[PBEsol] TiMoSi4 (Amm2), -1.2% biaxial strain in the (100) plane: volume per atom = 14 Å³ per atom